Q: What does r2SCAN meta-GGA give for BaNbCN (P4/nmm)?
A: The enthalpy of formation is -0.82 eV/atom.

Task: estimate the r2SCAN meta-GGA result for Ta$_8$Au$_4$N$_3$ (#10).
Answer: enthalpy of formation -0.59 eV/atom

Task: estimate the r2SCAN meta-GGA result for AcMgNi4 (F-43m).
Answer: enthalpy of formation -0.12 eV/atom

Task: estimate the HSE06 hybrid DFT result for SrLa$_2$TeO$_7$ (#63).
Answer: enthalpy of formation -2.63 eV/atom

Q: What does r2SCAN meta-GGA give for Sc$_{10}$Nb$_6$C$_{15}$ (#229)?
A: The enthalpy of formation is -0.67 eV/atom.

Q: What does r2SCAN+rVV10 give for ordered Cd$_{0.875}$Zn$_{0.125}$Te (#216)?
A: The enthalpy of formation is -0.51 eV/atom.

Task: estimate the r2SCAN meta-GGA result for CrPSe$_3$ (#12).
Answer: enthalpy of formation -0.41 eV/atom

Q: What does r2SCAN+rVV10 give for CuSc$_2$InS$_4$ (#51)?
A: The enthalpy of formation is -1.51 eV/atom.

Q: What does r2SCAN meta-GGA give for Zr$_2$Ge$_3$ (#59)?
A: The enthalpy of formation is -0.69 eV/atom.

Q: What does r2SCAN meta-GGA give for Pd2AlBi (P4/nmm)?
A: The enthalpy of formation is -0.55 eV/atom.

Q: What does r2SCAN meta-GGA give for Rb$_3$MnRh$_2$Sn$_4$O$_{14}$ (#2)?
A: The enthalpy of formation is -1.70 eV/atom.

Q: What does r2SCAN+rVV10 give for MgAl$_2$GeAs$_4$ (#82)?
A: The enthalpy of formation is -0.45 eV/atom.

Task: estimate the r2SCAN meta-GGA result for NaLa$_4$InGe$_2$Te$_3$ (#156).
Answer: enthalpy of formation -1.23 eV/atom

Task: estimate the MS2 result for Ir$_5$Si$_3$ (#166).
Answer: enthalpy of formation -0.45 eV/atom

Q: What does r2SCAN meta-GGA give for Ta$_2$NbW$_6$Os (#123)?
A: The enthalpy of formation is -0.14 eV/atom.

Q: What does r2SCAN meta-GGA give for ZnAlAsS (#29)?
A: The enthalpy of formation is -0.80 eV/atom.

Q: What does r2SCAN meta-GGA give for CsNbTeO$_6$ (#149)?
A: The enthalpy of formation is -1.98 eV/atom.

Task: estimate the r2SCAN+rVV10 result for BiSc$_3$Ge$_{12}$Se$_{18}$ (#148).
Answer: enthalpy of formation -0.58 eV/atom

Q: What does r2SCAN+rVV10 give for KSr$_2$YPtZn$_3$ (#156)?
A: The enthalpy of formation is -0.44 eV/atom.

Q: What does r2SCAN meta-GGA give for TaMo$_2$N$_4$ (#194)?
A: The enthalpy of formation is -0.50 eV/atom.

Task: estimate the r2SCAN meta-GGA result for V$_3$Re$_4$N$_5$ (#187).
Answer: enthalpy of formation -0.73 eV/atom

Q: What does r2SCAN meta-GGA give for PdZr2N3 (P21/m)?
A: The enthalpy of formation is -1.27 eV/atom.

Task: estimate the r2SCAN meta-GGA result for Cs6RhPd23Te12 (Immm).
Answer: enthalpy of formation -0.43 eV/atom

Task: estimate the r2SCAN meta-GGA result for CaMgGaTaO$_6$ (#7).
Answer: enthalpy of formation -2.88 eV/atom